Calculated properties

crystal & system & method & remark & result \\
\hline
non-crystalline InGaZnO$_4$ & O atom (bonded to 1 In, 1 Ga and 2 Zn; 2.90 Å from the defect) (the lower in coupling of 2 such) at interstitial H (charge -1; as H on metal; nearest metals Zn at 1.7 Å, Zn at 1.7 Å, Zn at 2.6 Å, Zn at 2.8 Å and Zn at 3.3 Å) & LAK on r²SCAN geometries & such values missed their lab check; a learned potential made the glass; usually not the lowest form at this charge; includes a lasting rearrangement of the glass & quadrupole coupling C_Q of ¹⁷O -2.29 MHz \\
amorphous In-Ga-Zn oxide (In:Ga:Zn = 2:1:1) & O atom (bonded to 2 In and 1 Zn; 2.65 Å from the defect) at interstitial H (charge -1; as H on metal; nearest metals Zn at 1.7 Å, Zn at 1.7 Å, In at 2.5 Å, Ga at 3.0 Å and Zn at 3.2 Å) & r2SCAN meta-GGA & such values missed their lab check; a learned potential made the glass; usually not the lowest form at this charge & quadrupole coupling C_Q of ¹⁷O 3.02 MHz; field-gradient asymmetry η 0.64 \\
a-InGaZnO (In:Ga:Zn = 1:3:6) & O atom (bonded to 1 In, 1 Ga and 2 Zn; 3.20 Å from the defect) at an O vacancy holding one H (charge -1; as H on metal; the missing O was bonded to 1 In, 1 Ga and 1 Zn; nearest metals Ga at 2.1 Å, Zn at 2.3 Å, Zn at 3.1 Å, In at 3.4 Å and Zn at 3.5 Å) & LAK on r²SCAN geometries & such values missed their lab check; a learned potential made the glass; it may ionize in a larger cell; metals trap two of the electrons, and in HSE06 such forms are almost never as stable as charge +1 & quadrupole coupling C_Q of ¹⁷O 4.08 MHz \\
amorphous In-Ga-Zn oxide (In:Ga:Zn = 3:1:2) & O atom (bonded to 1 In and 2 Ga; 3.09 Å from the defect) at interstitial H (charge -1; as H on metal; nearest metals In at 1.7 Å, In at 3.1 Å, In at 3.3 Å, Ga at 3.6 Å and Zn at 3.7 Å) & r2SCAN meta-GGA & such values missed their lab check; a learned potential made the glass; usually not the lowest form at this charge & quadrupole coupling C_Q of ¹⁷O 5.17 MHz; field-gradient asymmetry η 0.16 \\
amorphous In-Ga-Zn oxide (In:Ga:Zn = 1:1:4) & O atom (bonded to 2 In and 1 Zn; to 2 In and 2 Zn without the defect; 2.13 Å from the defect) at an O vacancy (charge +2; the missing O was bonded to 1 In and 3 Zn; nearest metals In at 1.6 Å, Zn at 2.5 Å, Zn at 2.5 Å, Zn at 2.7 Å and Ga at 3.0 Å) & r2SCAN meta-GGA & such values missed their lab check; a learned potential made the glass; the sign means little, as η is near 1 & quadrupole coupling C_Q of ¹⁷O 6.49 MHz; field-gradient asymmetry η 0.94 \\
indium zinc oxide (amorphous, 1 In per 3 Zn) & O atom (bonded to 1 In and 3 Zn; to 1 In and 4 Zn without the defect; 2.85 Å from the defect) at an O vacancy holding one H (charge -1; as H on metal; the missing O was bonded to 1 In and 3 Zn; nearest metals Zn at 1.9 Å, Zn at 2.0 Å, Zn at 2.1 Å, In at 2.1 Å and Zn at 3.0 Å) & r2SCAN meta-GGA & such values missed their lab check; a learned potential made the glass; it may ionize in a larger cell; metals trap two of the electrons, and in HSE06 such forms are almost never as stable as charge +1 & quadrupole coupling C_Q of ¹⁷O 2.73 MHz; field-gradient asymmetry η 0.44 \\
indium zinc oxide (amorphous, 1 In per 5 Zn) & O atom (bonded to 2 In and 2 Zn at 2.00 to 2.23 Å), pristine, quenched model 1 & r2SCAN meta-GGA & such values missed their lab check; a learned potential made the glass & quadrupole coupling C_Q of ¹⁷O -1.53 MHz; field-gradient asymmetry η 0.69 \\
amorphous In2O3 & O atom (bonded to 5 In; to 4 In without the defect; 3.39 Å from the defect) at an O vacancy (charge +2; the missing O was bonded to 4 In; nearest metals In at 1.9 Å, In at 2.3 Å, In at 2.6 Å, In at 2.8 Å and In at 3.0 Å) & LAK on r²SCAN geometries & such values missed their lab check; a learned potential made the glass & quadrupole coupling C_Q of ¹⁷O -1.48 MHz \\
amorphous In-Ga-Zn oxide (In:Ga:Zn = 2:2:1) & O atom (bonded to 3 In and 1 Zn; 2.60 Å from the defect) at interstitial H (charge +1; as a hydroxyl; nearest metals Zn at 2.3 Å, In at 2.5 Å, Zn at 2.6 Å, In at 2.6 Å and In at 2.8 Å) & LAK on r²SCAN geometries & such values missed their lab check; a learned potential made the glass & quadrupole coupling C_Q of ¹⁷O -2.50 MHz \\
a-InGaZnO (In:Ga:Zn = 10:1:1) & O atom (bonded to 4 In; 3.12 Å from the defect) at an O vacancy (charge +2; the missing O was bonded to 3 In and 1 Zn; nearest metals In at 2.5 Å, In at 2.5 Å, In at 2.6 Å, Zn at 2.7 Å and In at 3.3 Å) & LAK on r²SCAN geometries & such values missed their lab check; a learned potential made the glass & quadrupole coupling C_Q of ¹⁷O -1.93 MHz \\
gallium zinc oxide (amorphous, 1 Ga per 2 Zn) & O atom (bonded to 2 Ga and 1 Zn at 1.84 to 1.95 Å), pristine, quenched model 1 & LAK on r²SCAN geometries & such values missed their lab check; a learned potential made the glass & quadrupole coupling C_Q of ¹⁷O 4.48 MHz \\
a-InGaZnO (In:Ga:Zn = 5:1:6) & O atom (bonded to 4 In; 2.67 Å from the defect) at an O vacancy holding two H (charge +2; as one H on metal and a hydroxyl; the missing O was bonded to 3 In; nearest metals In at 2.0 Å, In at 2.3 Å, In at 2.6 Å, In at 2.9 Å and In at 3.3 Å) & r2SCAN meta-GGA & such values missed their lab check; a learned potential made the glass & quadrupole coupling C_Q of ¹⁷O 2.60 MHz; field-gradient asymmetry η 0.41 \\
amorphous In-Ga oxide (In:Ga = 1:1) & O atom (bonded to 1 In and 2 Ga; to 2 In and 1 Ga without the defect; 3.58 Å from the defect) at an O vacancy holding one H (charge -1; as H on metal; the missing O was bonded to 1 In and 2 Ga; nearest metals In at 1.5 Å, Ga at 1.7 Å, Ga at 2.7 Å, Ga at 3.5 Å and In at 3.7 Å) & r2SCAN meta-GGA & such values missed their lab check; a learned potential made the glass; metals trap two of the electrons, and in HSE06 such forms are almost never as stable as charge +1 & quadrupole coupling C_Q of ¹⁷O 4.01 MHz; field-gradient asymmetry η 0.31 \\
a-InGaZnO (In:Ga:Zn = 1:2:1) & O atom (bonded to 4 In; 2.88 Å from the defect) at an O vacancy (charge +2; the missing O was bonded to 2 In and 1 Ga; nearest metals In at 2.4 Å, Ga at 2.6 Å, Ga at 2.8 Å, In at 3.0 Å and Ga at 3.2 Å) & LAK on r²SCAN geometries & such values missed their lab check; a learned potential made the glass & quadrupole coupling C_Q of ¹⁷O -2.34 MHz \\
a-InGaZnO (In:Ga:Zn = 3:1:1) & O atom (bonded to 2 In and 1 Zn; to 3 In and 1 Zn without the defect; 3.02 Å from the defect) at an O vacancy holding one H (charge -1; as H on metal; the missing O was bonded to 3 In and 1 Ga; nearest metals Ga at 1.7 Å, In at 2.4 Å, In at 2.6 Å, In at 2.9 Å and In at 3.4 Å) & HSE06 on r²SCAN geometries & such values missed their lab check; a learned potential made the glass; it may ionize in a larger cell; metals trap two of the electrons, and in HSE06 such forms are almost never as stable as charge +1; includes a lasting rearrangement of the glass & quadrupole coupling C_Q of ¹⁷O 6.06 MHz \\
a-InGaZnO (In:Ga:Zn = 4:2:3) & O atom (bonded to 1 Ga and 3 Zn; 3.22 Å from the defect) at an O vacancy (charge 0; the missing O was bonded to 1 In, 1 Ga and 1 Zn; nearest metals Ga at 1.5 Å, Zn at 1.6 Å, In at 2.1 Å, In at 3.2 Å and In at 3.4 Å) & r2SCAN meta-GGA & such values missed their lab check; a learned potential made the glass; the sign means little, as η is near 1 & quadrupole coupling C_Q of ¹⁷O 3.18 MHz; field-gradient asymmetry η 0.99 \\
amorphous In-Ga oxide (In:Ga = 1:5) & O atom (bonded to 1 In and 2 Ga; 3.51 Å from the defect) at interstitial H (charge -1; as a hydroxyl; nearest metals Ga at 2.5 Å, In at 2.6 Å, Ga at 2.7 Å, Ga at 3.0 Å and Ga at 3.1 Å) & HSE06 on r²SCAN geometries & such values missed their lab check; a learned potential made the glass; metals trap two of the electrons, and in HSE06 such forms are almost never as stable as charge +1 & quadrupole coupling C_Q of ¹⁷O 4.88 MHz \\
a-InGaZnO (In:Ga:Zn = 3:2:1) & O atom (bonded to 3 In and 1 Zn; 3.68 Å from the defect) at interstitial H (charge +1; as a hydroxyl; nearest metals Zn at 2.4 Å, Ga at 2.5 Å, In at 2.6 Å, In at 2.9 Å and Ga at 3.0 Å) & LAK on r²SCAN geometries & such values missed their lab check; a learned potential made the glass & quadrupole coupling C_Q of ¹⁷O 2.52 MHz \\